Si(110), with one H on each top Si atom versus amorphous SiO2 with 4.1 OH per nm², initial uptake of B2H6 with no inhibitor, precursor partial pressure 10 Pa; transition-state theory on r2SCAN+rVV10 (no better than guessing on published processes) (remark: this method missed its lab check on sticking probabilities; first steps on ideal surfaces, not a film's selectivity; one patch of a glass that a learned potential made; the slab has a lower form; this approach missed its lab check on selectivity; uptake on H-terminated Si(110) may be too low); log10 of the uptake rate on H-terminated Si(110) over that on SiO2 (400 °C): -6.3; log10 of the uptake rate on H-terminated Si(110) over that on SiO2 (500 °C): -5.3; log10 of the uptake rate on H-terminated Si(110) over that on SiO2 (600 °C): -4.6